First-principles data

vapor-phase Fe(NO) splitting into one iron atom and NO was studied in B2GP-PLYP-D3(BJ)//ωB97X-D3(BJ) (remark: not checked against measurements; a ground state's spin is unsure), where its BDE(0 K) equals 0.63 eV.
the splitting of a free TiOI molecule into neutral TiI and O fragments was studied in r2SCAN-D4//ωB97X-D3(BJ) (remark: not checked against measurements), where its BDE(0 K) equals 7.12 eV.
Within PBE0-D3(BJ)//ωB97X-D3(BJ), the splitting of a free CF3OCHF2 molecule into neutral CF3OCHF and F fragments (parent molecule: difluoromethyl trifluoromethyl ether) (remark: not checked against measurements) is found to have a BDE(0 K) of 5.13 eV.
Within CCSD(T)//ωB97X-D3(BJ), the gas-phase dissociation CuMe → Cu + CH3 (remark: not checked against measurements) is found to have a BDE(0 K) of 2.49 eV.
the splitting of a free TiCl(OH) molecule into neutral Ti(OH) and Cl fragments was studied in r2SCAN-D4//ωB97X-D3(BJ) (remark: not checked against measurements; a ground state's spin is unsure), where its BDE(0 K) equals 5.19 eV.
the splitting of a free AlFI2 molecule into neutral AlI2 and F fragments was studied in ωB97M-V//ωB97X-D3(BJ) (remark: not checked against measurements), where its BDE(0 K) equals 6.46 eV.
the gas-phase dissociation HfF2(NMe2) → HfF2 + NMe2 was studied in B2GP-PLYP-D3(BJ)//ωB97X-D3(BJ) (remark: not checked against measurements; the spin-orbit correction may lower a closed shell slightly too much), where its BDE(0 K) equals 4.02 eV.
the gas-phase dissociation ZnEt(NMe2) → ZnEt + NMe2 was studied in B2GP-PLYP-D3(BJ)//ωB97X-D3(BJ) (remark: not checked against measurements), where its BDE(0 K) equals 2.92 eV.
the splitting of a free CHF2CHF molecule into neutral CHF2CF and H fragments (parent molecule: 1,2,2-trifluoroethyl radical) was studied in CCSD(T)//ωB97X-D3(BJ) (remark: not checked against measurements), where its BDE(0 K) equals 4.02 eV.
Within ωB97M-V//ωB97X-D3(BJ), the splitting of a free HfClBr2 molecule into neutral HfBr2 and Cl fragments (remark: not checked against measurements; spin-contaminated) is found to have a BDE(0 K) of 5.05 eV.
Within r2SCAN-D4//ωB97X-D3(BJ), the gas-phase dissociation YCl2(OMe) → YCl2 + OCH3 (remark: not checked against measurements) is found to have a BDE(0 K) of 4.86 eV.
the dissociation of gaseous InCl2(AsH3) into InCl2 and AsH3 was studied in CCSD(T)//ωB97X-D3(BJ) (remark: not checked against measurements), where its BDE(0 K) equals 0.33 eV.
Within PBE0-D3(BJ)//ωB97X-D3(BJ), the gas-phase dissociation Ir(MeCp)(C2H4)2 → Ir(MeCp)(C2H4) + C2H4 (remark: not checked against measurements) is found to have a BDE(0 K) of 2.17 eV.
Within ωB97M-V//ωB97X-D3(BJ), the gas-phase dissociation GeMe2(CF3) → GeMe2 + CF3 (remark: not checked against measurements; a structure keeps a stray imaginary mode) is found to have a BDE(0 K) of 2.13 eV.
the splitting of a free NHCl2 molecule into neutral NCl2 and H fragments was studied in ωB97M-V//ωB97X-D3(BJ) (remark: not checked against measurements), where its BDE(0 K) equals 3.38 eV.
the gas-phase dissociation Si(OtBu) → Si + OtBu was studied in r2SCAN-D4//ωB97X-D3(BJ) (remark: not checked against measurements), where its BDE(0 K) equals 4.46 eV.
the gas-phase dissociation CFBr2I → CFBr2 + I was studied in CCSD(T)//ωB97X-D3(BJ) (remark: not checked against measurements), where its BDE(0 K) equals 1.85 eV.
Within B2GP-PLYP-D3(BJ)//ωB97X-D3(BJ), the gas-phase dissociation AlMe2(CH2tBu) → AlMe2 + CH2tBu (remark: not checked against measurements) is found to have a BDE(0 K) of 3.32 eV.
Within ωB97M-V//ωB97X-D3(BJ), the gas-phase dissociation RhFCl2 → RhFCl + Cl (remark: not checked against measurements) is found to have a BDE(0 K) of 1.87 eV.
the gas-phase dissociation SiMe2F → SiMeF + CH3 was studied in PBE0-D3(BJ)//ωB97X-D3(BJ) (remark: not checked against measurements), where its BDE(0 K) equals 2.50 eV.
Within r2SCAN-D4//ωB97X-D3(BJ), the gas-phase dissociation RuCpEt(CO) → RuCp(CO) + C2H5 (remark: not checked against measurements) is found to have a BDE(0 K) of 2.85 eV.
Within B2GP-PLYP-D3(BJ)//ωB97X-D3(BJ), the gas-phase dissociation LaFCl2 → LaFCl + Cl (remark: not checked against measurements) is found to have a BDE(0 K) of 5.28 eV.
the gas-phase dissociation HfH(iPr)3 → Hf(iPr)3 + H was studied in r2SCAN-D4//ωB97X-D3(BJ) (remark: not checked against measurements), where its BDE(0 K) equals 3.48 eV.
Within ωB97M-V//ωB97X-D3(BJ), the gas-phase dissociation GeMe3(dmae) → GeMe2(dmae) + CH3 (dmae: 2-dimethylaminoethoxo) (remark: not checked against measurements) is found to have a BDE(0 K) of 3.34 eV.
the dissociation of gaseous WCl3(NH2) into WCl3 and NH2 was studied in PBE0-D3(BJ)//ωB97X-D3(BJ) (remark: not checked against measurements), where its BDE(0 K) equals 3.55 eV.
the dissociation of gaseous Pb(OH)2 into Pb(OH) and OH was studied in CCSD(T)//ωB97X-D3(BJ) (remark: not checked against measurements), where its BDE(0 K) equals 3.44 eV.
Within PBE0-D3(BJ)//ωB97X-D3(BJ), the splitting of a free MoO2Cl(OH) molecule into neutral MoOCl(OH) and O fragments (remark: not checked against measurements) is found to have a BDE(0 K) of 6.08 eV.
the splitting of a free SnBrI molecule into neutral SnI and Br fragments was studied in r2SCAN-D4//ωB97X-D3(BJ) (remark: not checked against measurements), where its BDE(0 K) equals 3.35 eV.
the gas-phase dissociation MoCp(OMe)2 → Mo(OMe)2 + Cp was studied in ωB97M-V//ωB97X-D3(BJ) (remark: not checked against measurements; a ground state's spin is unsure), where its BDE(0 K) equals 3.64 eV.
Within ωB97M-V//ωB97X-D3(BJ), the splitting of a free IrOCl4 molecule into neutral IrOCl3 and Cl fragments (remark: not checked against measurements) is found to have a BDE(0 K) of 1.30 eV.
Within PBE0-D3(BJ)//ωB97X-D3(BJ), the gas-phase dissociation Nb(NMe2)4 → Nb(NMe2)3 + NMe2 (remark: not checked against measurements) is found to have a BDE(0 K) of 3.45 eV.
the gas-phase dissociation SnCl2(OMe2) → SnCl(OMe2) + Cl was studied in ωB97M-V//ωB97X-D3(BJ) (remark: not checked against measurements), where its BDE(0 K) equals 4.13 eV.